Simulation summary

Calculations on the Cr–As pair (neutral atoms, isolated) (lowest state found, E(AB) − E(A) − E(B)) with scalar-relativistic LDA (remark: not checked against measurements) yield an interaction energy (2 Å apart) of -2.854 eV and an interaction energy (2.2 Å apart) of -3.083 eV.
With scalar-relativistic Hartree-Fock, we obtain for an isolated pair of neutral Cu and Ru atoms (lowest electronic state found, relative to the separate atoms) (remark: not checked against measurements) an interaction energy (1.3 Å apart) of 34.04 eV, an interaction energy (1.4 Å apart) of 23.10 eV, an interaction energy (1.5 Å apart) of 15.41 eV, an interaction energy (1.6 Å apart) of 10.29 eV, an interaction energy (1.8 Å apart) of 4.572 eV and an interaction energy (2 Å apart) of 1.872 eV.
Calculations on the Si–La pair (neutral atoms, isolated) (lowest state found, E(AB) − E(A) − E(B)) with scalar-relativistic CCSD(T) (remark: not checked against measurements) yield an interaction energy (0.6 Å apart) of 833.5 eV, an interaction energy (0.7 Å apart) of 502.3 eV, an interaction energy (0.8 Å apart) of 318.0 eV, an interaction energy (0.9 Å apart) of 214.2 eV, an interaction energy (1 Å apart) of 150.6 eV and an interaction energy (1.1 Å apart) of 105.3 eV.
Calculations on an isolated pair of neutral In and Os atoms (lowest electronic state found, relative to the separate atoms) with scalar-relativistic CCSD(T) (remark: not checked against measurements; lacks spin-orbit coupling, which matters here) yield an interaction energy (1.1 Å apart) of 184.8 eV, an interaction energy (1.2 Å apart) of 120.3 eV, an interaction energy (1.3 Å apart) of 78.63 eV, an interaction energy (1.4 Å apart) of 51.49 eV, an interaction energy (1.6 Å apart) of 21.91 eV and an interaction energy (1.8 Å apart) of 8.307 eV.
With scalar-relativistic PBE0, we obtain for the O–As pair (neutral atoms, isolated) (lowest state found, E(AB) − E(A) − E(B)) (remark: not checked against measurements) an interaction energy (1 Å apart) of 33.30 eV, an interaction energy (1.1 Å apart) of 15.79 eV, an interaction energy (1.2 Å apart) of 5.633 eV, an interaction energy (1.3 Å apart) of -0.037 eV and an interaction energy (1.4 Å apart) of -3.001 eV.
Calculations on the S–Cd pair (neutral atoms, isolated) (lowest state found, E(AB) − E(A) − E(B)) with scalar-relativistic ωB97M-V (remark: not checked against measurements) yield an interaction energy (0.6 Å apart) of 820.0 eV, an interaction energy (0.7 Å apart) of 499.1 eV, an interaction energy (0.8 Å apart) of 297.6 eV, an interaction energy (0.9 Å apart) of 179.7 eV, an interaction energy (1 Å apart) of 111.7 eV and an interaction energy (1.1 Å apart) of 71.38 eV.
With scalar-relativistic LDA, we obtain for the C–Fe pair (neutral atoms, isolated) (lowest state found, E(AB) − E(A) − E(B)) (remark: not checked against measurements) an interaction energy (1.4 Å apart) of -5.930 eV.
Calculations on an isolated pair of neutral Y and Cd atoms (lowest electronic state found, relative to the separate atoms) with scalar-relativistic r²SCAN (remark: not checked against measurements) yield an interaction energy (1.3 Å apart) of 62.20 eV, an interaction energy (1.4 Å apart) of 42.59 eV, an interaction energy (1.5 Å apart) of 29.51 eV, an interaction energy (1.6 Å apart) of 20.58 eV, an interaction energy (1.8 Å apart) of 10.09 eV and an interaction energy (2 Å apart) of 4.892 eV.